- diamond cubic elemental silicon, Au_Si–Sb_Si center, charge +1, spin 1/2, about Cs symmetry, nucleus: Sb with 3 Si at 2.53 to 2.54 Å and 1 Au at 2.61 Å, part of the defect, 4.08 Å from the atom with the most spin: PBEsol on HSE06 geometries (remark: the ground state is unsure; the isotropic part lacks core polarization; in a test radical the isotropic part was over 25% off the all-electron value) isotropic HFCC a_iso of antimony-121 -15.9 MHz, anisotropic HFCC A_dip(¹²¹Sb) (with A∥ = A_iso + 2A_dip) 9.34 MHz